First-principles data

derived from HSE06, and from the study of doping limits (r2SCAN+rVV10, against HSE06's band edges) run on CsCdZn3Ga3Al2Te3Se9 (P1) finished: Fermi energy range ΔE_F between the two doping limits = 0.60 eV
derived from HSE06, and from the study of doping limits (r2SCAN, against HSE06's band edges) run on rhombohedral sodium metathioantimonite (#148) finished: Fermi energy range ΔE_F between the two doping limits = 0.62 eV
derived from HSE06, and from the study of doping limits (r2SCAN, against HSE06's band edges) run on tetragonal Ag2 Ga3 Mg2 Na1 S8 (#81) finished: Fermi energy range ΔE_F between the two doping limits = 0.91 eV
derived from HSE06, and from the study of doping limits (r2SCAN, against HSE06's band edges) run on trigonal F2 K1 N1 Sr2 (#164) finished: Fermi energy range ΔE_F between the two doping limits = 0.78 eV